{"compound": "ScAl", "space_group": "#221", "system": "Ge-for-Sc substitution, rich limits from the elemental reference phases or the onset of spontaneous vacancy formation, neglecting secondary compound phases", "method": "optB86b-vdW on r²SCAN geometries", "remark": "not checked against measurements", "dissolution energy of Ge from bulk Ge (Sc-rich) [eV]": 1.31, "dissolution energy of Ge from bulk Ge (Al-rich) [eV]": 0.35}
{"compound": "lutetium-doped GaN, hexagonal BN-like polymorph with planarity enforced, 33.3% cation-site doping", "system": "lattice-matched in plane to wurtzite (0001), biaxially strained by +3%, one SQS supercell (Ga32Lu16N48)", "method": "DFT (PBEsol)", "remark": "not checked against measurements", "relative energy (wurtzite film = 0) [meV per formula unit]": 194.2}
{"compound": "InGaZnO4", "space_group": "#10", "system": "pair made of a W-for-In substitution and a Zn-on-Ga antisite defect, Ga and Zn ordered in rows, charge +1, spin 1/2, on the In site with 6 O at a mean 2.19 Å, about C1 symmetry, nucleus: In with 6 O at 2.14 to 2.31 Å, 3.34 Å from the atom with the most spin, mean of 2 alike", "method": "DD-PBE0 on HSE06 geometries", "¹¹⁵In nuclear quadrupole coupling constant [MHz]": 224, "N↑ − N↓ in the atom's Voronoi cell [electrons]": 0.015}
{"compound": "aqueous H2O2 + NH3 oxidation of the Si–H bond of SiF3-H", "system": "3 more explicit waters, c(etchant) = 1 mol/L, etchant preassembled, oxidation in multiple steps", "method": "DLPNO-CCSD(T)/CBS//B3LYP-D4 plus ωB97M-V/SMD solvation", "remark": "this method missed its lab check", "relative Gibbs energy of intermediate 1 (adduct, 25 °C, separated reactants = 0) [kJ/mol]": -11.2, "ΔG_TS2 relative to the free reactants (Si-O bond forming, T = 25 °C) [kJ/mol]": 0.0, "second-intermediate free energy referenced to the free reactants (adduct, 25 °C) [kJ/mol]": 0.5, "Gibbs energy of the third transition state relative to the separated reactants (H-O forms, Si-H breaks, O-O breaks and H transfer, 25 °C) [kJ/mol]": 53.2, "ΔG(separated reactants → product complex) at 25 °C [kJ/mol]": -490.4}
{"compound": "amorphous In-Ga-Zn oxide (In:Ga:Zn = 2:1:2)", "system": "O atom (bonded to 1 In, 1 Ga and 1 Zn; 3.69 Å from the defect) at an O vacancy with one H 2.2 Å away (charge -1; as H on metal; the missing O was bonded to 2 In and 1 Zn; the metals nearest to the vacant site are Zn at 1.7 Å, In at 2.0 Å, In at 2.4 Å, Zn at 2.9 Å and Ga at 3.5 Å)", "method": "DFT (r2SCAN)", "remark": "such values missed their lab check; a learned potential made the glass; metals trap two of the electrons, and in HSE06 such forms are almost never as stable as charge +1", "¹⁷O NMR quadrupolar coupling parameter C_Q [MHz]": 4.84, "electric-field-gradient (EFG) asymmetry η": 0.86}
{"compound": "B substituting for Si at the Σ3 (111)[1-10] symmetric tilt grain boundary in diamond-cubic Si", "system": "q = 0, 1 solute atom per 1.16 nm²", "method": "DD-PBE0", "remark": "not checked against measurements; a carrier is delocalized, so it depends on the cell's size; its electronic state is unsure", "ΔE_seg for the most stable segregation site, bulk Si substitutional reference (negative = attractive) [eV]": 0.00}
{"compound": "InP", "space_group": "#216", "system": "Be substituting for In at the In-core 60° perfect dislocation, Burgers vector 1/2⟨110⟩, line along ⟨110⟩, glide plane (111), core structure: glide set, with a 5/7 ring and a single period, one defect per 16.7 Å of line", "method": "DFT (r2SCAN)", "remark": "not checked against measurements; includes the potential of a charged line, which depends on the cell", "charge transition level ε(+1/-1) at the dislocation core, relative to the bulk VBM [eV]": 0.28}
{"compound": "TiN(111)/o-Hf0.5Zr0.5O2/TiN(111) capacitor with 5.6 excess O atoms/nm²", "system": "Hf atom (bonded to 1 N at 2.01 Å and 6 O at 2.10 to 2.38 Å; bonded to the added N; 2.9 Å into the orthorhombic Hf0.5Zr0.5O2 from the electrode's outer plane that the polarization points towards) at N on O's site (4.0 Å into the orthorhombic Hf0.5Zr0.5O2 from the electrode's outer plane that the polarization points towards) in a stack", "method": "r²SCAN ΔSCF", "remark": "atoms' shifts narrowly missed their lab check; one small model of the interface; the oxide has a head-to-head domain wall; a final state screened by an electron from the metal, up to 1 eV under the poorly screened one; the oxide's binding energies are probably too high", "Hf 4f chemical shift with respect to HfF4 vapour (solid's binding energy from the Fermi level, vapour's from the vacuum level) [eV]": -8.24}
{"compound": "monoclinic HfO2", "space_group": "P21/c", "system": "Sr on Hf's site next to interstitial H, charge 0, spin 1/2, about C1 symmetry, nucleus: H with 1 O at 0.97 Å, 1 Hf at 2.36 Å and 1 Sr at 2.75 Å, part of the defect, 3.88 Å from the atom with the most spin", "method": "hybrid DFT (HSE06)", "remark": "this charge is never the stable one", "isotropic component of the ¹H hyperfine tensor [MHz]": -0.01, "¹H anisotropic hyperfine constant b (A∥ = a + 2b) [MHz]": 0.99, "N↑ − N↓ in the atom's Voronoi cell [electrons]": 0.000}
{"compound": "an extra Be atom in porous organosilicate glass (SiCOH) with two methyl groups to three Si", "system": "charge 0, mean over cells' lowest sites", "method": "r²SCAN+rVV10 on r²SCAN geometries", "remark": "not checked against measurements; the glass is a bond-switching model", "insertion energy relative to bulk Be [eV]": 0.46, "solution energy relative to a free beryllium atom [eV]": -3.42}
{"compound": "polar Pca2₁ phase of Hf0.5Zr0.5O2 with 6.25 cat.% Y and H on 3.12% of anion sites", "system": "stress-free, single Hf15Zr15Y2O62H2 special quasirandom structure, collective polarization reversal through the Pbcm intermediate with oxygen crossing the cation planes", "method": "r²SCAN+rVV10", "remark": "this method missed its lab check; real films switch at far lower fields", "intrinsic coercive field from the maximum slope of the switching path, forward [MV/cm]": 14.9, "ideal coercive field from the steepest point of the switching energy profile, backward [MV/cm]": 14.7}
{"compound": "BaF2", "space_group": "Fm-3m", "system": "fluorite-type structure, in shear on (001) along [100], other stresses relaxed", "method": "DFT (r2SCAN)", "minimum phonon frequency over q-points commensurate with a small supercell at a shear strain of 21% (excluding acoustic modes at Γ, imaginary given as negative) [THz]": 1.46, "minimum phonon frequency over q-points commensurate with a small supercell at a shear strain of 28% (excluding acoustic modes at Γ, imaginary given as negative) [THz]": 0.72}
{"compound": "formation of [CuH(acac)Cl] from [Cu(acac)] and HCl by gas-phase oxidative addition", "system": "acac: acetylacetonate", "method": "PW6B95-D3(BJ) on a saddle from the learned potential OrbMol-v2", "remark": "not checked against measurements; DFT didn't confirm this saddle", "transition-state electronic energy relative to the separated reactants, triplet path [kJ/mol]": 173.6}
{"compound": "gaseous Mg(OH)(dmap)", "system": "name: (1-dimethylamino-2-propoxo)(hydroxo)magnesium", "method": "binary-encounter-Bethe (BEB) theory on Hartree-Fock orbitals with an ωB97M-V threshold", "remark": "not checked against measurements", "Maxwell-averaged electron ionisation rate coefficient ⟨σv⟩ at Te = 2 eV [m³/s]": 3.9e-16, "Maxwell-averaged electron ionisation rate coefficient ⟨σv⟩ at Te = 3 eV [m³/s]": 3.2e-15, "Maxwell-averaged electron ionisation rate coefficient ⟨σv⟩ at Te = 5 eV [m³/s]": 2.2e-14, "Maxwell-averaged electron ionisation rate coefficient ⟨σv⟩ at Te = 10 eV [m³/s]": 1.3e-13}
{"compound": "Rh(CH2CHCH2)(CO)2* dissociation into Rh(CH2CHCH2)(CO)* and CO* on O-precovered Rh(111) (7.9 O/nm²)", "system": "surface cell area 1.01 nm²", "method": "harmonic transition-state theory on RPBE//rev-vdW-DF2", "remark": "the layer rearranges into a higher form than its reference, and a lower one may exist; the saddle has no imaginary mode on a rigid slab; the search may have missed a lower arrangement of the layer; may be too fast, as any rise to the separated fragments isn't counted", "log₁₀ of the forward rate constant kf (s⁻¹) at 200 °C": 8.3, "log₁₀ of the forward rate constant kf (s⁻¹) at 300 °C": 9.1, "log₁₀ of the forward rate constant kf (s⁻¹) at 400 °C": 9.7}
{"compound": "oxygen vacancy (V_O) in amorphous indium tin oxide with In:Sn = 1:1", "system": "averaged over 3 sites with 1 In and 2 Sn around the O site", "method": "hybrid DFT (HSE06)", "remark": "a learned potential made the glass; probably too shallow; leaves out levels buried in the valence band; some of its traps are shallow in r2SCAN, and may ionise in a larger cell", "occupied KS defect level relative to the CBM, charge state 0 [eV]": -1.18}
{"compound": "α-Al2O3", "space_group": "R-3c", "system": "F on O's site next to a vacancy of O, net spin 0 μB at charge +3 and 1 μB at charge +2, in a metastable form at charge +3", "method": "HISS", "remark": "the pair isn't bound at some charges; this method missed its lab check", "trap level Et − Ev (3+/2+) [eV]": 3.76, "trap depth Ec − Et (3+/2+) [eV]": 5.69}
{"compound": "bare Al(111)", "system": "ordered monolayer of the thiol C18H38S (R-SH → RS* + ½ H2, R = octadecyl)", "method": "optB88-vdW on rev-vdW-DF2 geometries", "remark": "not checked against measurements; a thicker slab binds a little more weakly; a small difference, which magnifies errors", "differential reaction energy per molecule from 3.63 to 4.15 molecules/nm² (negative = favorable) [eV]": -2.7, "differential reaction energy per molecule from 4.15 to 4.84 molecules/nm² (negative = favorable) [eV]": -3.2}
{"compound": "gas-phase dissociative ionization e⁻ + AsMe2(OtBu) → AsMe2⁺ + OtBu + 2 e⁻", "method": "B2GP-PLYP-D3(BJ)//ωB97X-D3(BJ)", "remark": "not checked against measurements", "thermodynamic threshold energy at 0 K [eV]": 11.01}
{"compound": "amorphous 4:1:1 indium-gallium-zinc oxide", "system": "In atom (bonded to 4 O; to 5 O without the defect; 2.48 Å from the defect) at an O vacancy holding two H (charge +2; as one H on metal and a hydroxyl; the missing O was bonded to 4 In; nearest metals In at 2.1 Å, In at 2.3 Å, In at 2.5 Å, In at 2.6 Å and Ga at 3.3 Å)", "method": "HSE06 on r²SCAN geometries", "remark": "such values missed their lab check, which had only other elements; a learned potential made the glass", "quadrupole coupling constant C_Q of ¹¹⁵In [MHz]": -291}
{"compound": "cleavage of the Si–Ge bond by aqueous HF2⁻ in the Si(OH)F2-GeH3 cluster model of SiGe", "system": "microsolvated by 3 extra waters, 1 mol/L etchant, associative route", "method": "ωB97M-V/C-PCM//B3LYP-D4", "remark": "this method missed its lab check; ωB97M-V's barriers for Ge and SiGe are far above those from measured etch rates", "Δ‡G at 25 °C (greatest increase from the reactants or any preceding local minimum) [kJ/mol]": 46.6, "log10 of the Eyring rate constant per bond (s⁻¹) at 25 °C and 1 M etchant": 4.6}
{"compound": "EtCpH adsorbed on Al/Ru-terminated RuAl(110)", "system": "EtCpH: 1-ethylcyclopentadiene", "method": "detailed balance with unit sticking on rev-vdW-DF2", "remark": "this method missed its lab check on binding energies", "log10 of the rate constant for desorption in s⁻¹ at 200 °C": -4.1, "log10 of the rate constant for desorption in s⁻¹ at 300 °C": -0.1, "log10 of the rate constant for desorption in s⁻¹ at 400 °C": 2.7}
{"compound": "CdTe", "space_group": "#216", "system": "compressive loading in the [111] direction, uniaxial stress state", "method": "DFT (r2SCAN)", "(V − V0)/V0 at 0.8% strain in compression [%]": -0.3, "(V − V0)/V0 at 2% strain in compression [%]": -0.9, "(V − V0)/V0 at 4% strain in compression [%]": -1.7, "(V − V0)/V0 at 6% strain in compression [%]": -2.6, "(V − V0)/V0 at 8% strain in compression [%]": -3.5, "(V − V0)/V0 at 10% strain in compression [%]": -4.4}
{"compound": "O vacancy near the interface of SiO2 on Si3N4 (model 2)", "system": "site in the amorphous SiO2 film, 0.6 Å off interface 1, CN = 2 (Si)", "method": "HISS", "remark": "one site in one model; the same calculation in HSE06 missed its lab check", "defect level (+2/0) above EV of a-Si3N4 [eV]": 1.17, "defect level (0/-1) above EV of a-Si3N4 [eV]": 3.99}
{"compound": "the gas-phase ligand exchange Nb(CH3O)5 + SiH3N(CH3)2 → Nb(N(CH3)2)(CH3O)4 + SiH3OCH3", "method": "PW6B95-D3(BJ)//ωB97X-D3(BJ)", "remark": "not checked against measurements", "ΔH of reaction at 298 K [kJ/mol]": 5.7}
{"compound": "adsorbate-free Ir(111)", "system": "band of the C-C stretch of CH bonded to two C and Ru (mixed with the C-C stretch of CH2 bonded to two C; bend of CH bonded to two C and Ru; the higher in wavenumber of 2 such; 2 modes per cell) at the reacting site after the step Ru(EtCp)2 → C14H17Ru* + H* (Ru(EtCp)2 dissociates at a C-H bond of an ethyl's CH3), cell area 1.0 nm²", "method": "r²SCAN+rVV10", "remark": "such values missed their lab check in r2SCAN+rVV10; the product may have lower forms", "intensity-weighted average harmonic wavenumber [1/cm]": 1495, "ν̃_harm with H replaced by ²H [1/cm]": 1452}
{"compound": "N_O with added H near the a-Al2O3/a-InGaZn4O7 interface", "system": "0.3 Å from interface 1 on the amorphous Al2O3 side", "method": "DFT (r2SCAN)", "remark": "one site in one model; not checked against measurements", "H dissociation energy to interstitial H 6.9 Å into a-InGaZn4O7, EF at the VBM of a-InGaZn4O7 [eV]": -0.08, "binding energy (positive if bound) relative to interstitial H 6.9 Å into the amorphous InGaZn4O7, Fermi level at mid-gap of amorphous InGaZn4O7 [eV]": 0.39, "EB, positive when bound, relative to interstitial H 6.9 Å deep in amorphous InGaZn4O7, EF = E_CBM of amorphous InGaZn4O7 [eV]": 0.39}
{"compound": "the aqueous cleavage of the Si-N bond of Si(CH3)(OH)2-NHSiH3 (a cluster model of SiCN) by HF2⁻ with NH4⁺", "system": "3 further explicit waters, etchant at 1 mol/L, its parts already together, associative path", "method": "ωB97M-V/SMD//B3LYP-D4", "remark": "this method missed its lab check; the change with temperature is unreliable; ωB97M-V's Si-N barriers are far below those from measured etch rates", "Δ‡G at 80 °C (greatest increase from the reactants or any preceding local minimum) [kJ/mol]": 73.2, "log10 of the reaction rate per bond in 1/s from the Eyring equation at 80 °C with the preassociated etchant complex at 1 M": 2.0}
{"compound": "zinc-blende GaAs", "space_group": "#216", "system": "pair made of a Sn-for-Ga substitution and a missing Ga atom, charge -1, spin 1/2, about C1 symmetry, nucleus: As with 3 Ga at 2.42 to 2.45 Å, 3.65 Å from the atom with the most spin", "method": "DD-PBE0 on HSE06 geometries", "remark": "probably depends on the cell's size; sensitive to the k-mesh; the isotropic part lacks core polarization", "A_iso(⁷⁵As) [MHz]": 104, "b(⁷⁵As) (anisotropic hf term, A∥ = a + 2b) [MHz]": 18.9}
{"compound": "bixbyite Y2O3", "system": "pair made of a Ge-for-Y substitution and a Zr-for-Y substitution, charge state -2, Y site with 6 O neighbours at 2.25–2.33 Å and Y site with 6 O neighbours at 2.28 Å", "method": "DFT (r2SCAN)", "remark": "such values missed their lab check", "initial-state O 1s core-level binding energy shift relative to the pristine crystal for an atom 1.5 Å from the defect center [eV]": -0.75, "initial-state O 1s core-level binding energy shift relative to the pristine crystal for an atom 1.9 Å from the defect center [eV]": -0.57, "initial-state chemical shift of the O 1s binding energy with respect to the defect-free host, averaged over 3 atoms located 2.9 Å from the center of the defect [eV]": -0.18, "initial-state O 1s core-level binding energy shift relative to the pristine crystal for an atom 3.4 Å from the defect center [eV]": -1.02, "O 1s binding energy shift from the defect-free crystal in the initial-state approximation, for one atom 3.8 Å from the defect centre (lower value of 2 site types at this distance) [eV]": -0.35, "initial-state ΔEB(O 1s) w.r.t. perfect crystal (one atom at r = 3.8 Å from defect center, higher-valued of 2 site types at this r) [eV]": -0.27}
{"compound": "ruthenium (Ru)", "space_group": "P6_3/mmc", "system": "chlorine-fluorine complex with each atom occupying its own ruthenium vacancy in an off-centre position, 96-site supercell, r = 2.58 Å, lattice-site spacing 2.71 Å, no neighbours of the host in common, Cl with 4 Ru neighbours, F with 3 Ru neighbours", "method": "RPBE on rescaled r²SCAN geometries", "remark": "the same calculation in r2SCAN missed its lab check on indium's pairs in Cu and Ag; may include binding to the vacancies beside the guests", "binding energy of the complex (positive if association is favoured) [eV]": 1.223}
{"compound": "NbC", "space_group": "#225", "system": "Pd diffusion via vacancies, replacing carbon, with a carbon-site vacancy as its partner", "method": "PBEsol on r²SCAN geometries", "remark": "the same calculation in r2SCAN missed its lab check; the ideal crystal is unstable in this method", "activation energy of diffusion at a fixed vacancy concentration [eV]": 3.00}